Computed values

Compound; Theory; Remark; Relative energy of substitutional S, referenced to the most stable S state there [eV]; Energy of the S–vacancy complex on Rh sites above the most stable S configuration there [eV]; Energy of the S interstitial/interstitialcy relative to the lowest-energy S configuration there [eV]
S diffusion along the Σ9 (221)[1-10] symmetric tilt grain boundary in fcc Rh; DFT-PBEsol; the same calculation in r2SCAN missed its lab check; 0.39; 1.28; 0.00